Computed values

[a mean-field microkinetic model on RPBE//rev-vdW-DF2 (worse than guessing on published processes)] Ru growth on Ru(101̄1) by thermal ALD with alternating pulses of (p-cymene)Ru(1,3-CHD) and O₂, doses: 10 Pa for 2 s then 100 Pa for 10 s, with 5 s purges, chd: 1,3-cyclohexadiene, cymene: p-cymene (remark: this model missed its lab check; the model has no sink for the precursor's carbon, so any that stays limits growth; saturation is unsure, as dense layers rebuild the surface; etching; that may be false, as this functional puts deposition too far uphill): net Ru growth per cycle (300 °C) = -0.25 atoms/nm²